NV⁻ center in diamond with 2.4% ¹³C under (+1.5, +1.5, 0)% strain; r2SCAN hyperfine tensors in a cluster-correlation expansion (single nuclei); inhomogeneous dephasing time T_2* 0.487 µs
VV (q = 0) in 3C-SiC with one back Sn and isotope fractions of 3.25% C-13 and 0.5% Si-29; r2SCAN hyperfine tensors in a cluster-correlation expansion (single nuclei); inhomogeneous dephasing time T_2* 0.914 µs
neutral OV center with Ge at the side site in 3C-SiC with 6.4% ¹³C and 0.5% ²⁹Si under (−1, −1, 0)% strain; r2SCAN hyperfine tensors in a cluster-correlation expansion (single nuclei); inhomogeneous dephasing time T_2* 0.477 µs